Simulation summary

Task: estimate the DFT-PBEsol result for the (100) surface of TaVO4 [Cmmm] (13.1 Å film).
Answer: workfunction 4.36 eV

Q: What does PET-OMat-S (machine-learned potential) give for a sheet of Bi₄TeS₅?
A: The ΔE_mix vs. isostructural 2D Bi₂Te₃ and 2D Bi₂S₃ is 46.05 meV/atom.

Task: estimate the r2SCAN+rVV10 result for a neutral Hᵢ center in marcasite iron(II) disulfide (24-atom cell) (remark: doubtful: the moment doesn't fit the electron count, so bands are partly filled on this k-mesh).
Answer: net μ_spin per cell 0.778 Bohr magnetons and maximum atom-resolved spin moment 0.632 Bohr magnetons

Q: What does DFT-PBE give for a (0 1 0)-oriented surface of hafnium titanate [P2₁/m, #11] (3.6 Å film)?
A: The surface energy γ is 0.43 J m⁻².